Calculated properties

r2SCAN meta-GGA run on PbHOBr (P63mc) finished: elastic Debye temperature = 172.7 K